First-principles data

- TiPtCuZn (F-43m): DFT (r2SCAN) Fermi-level density of states 0.70 per eV per atom
- Bi6Rh7Y4 (Im-3m): DFT (r2SCAN) Fermi-level density of states 0.47 per eV per atom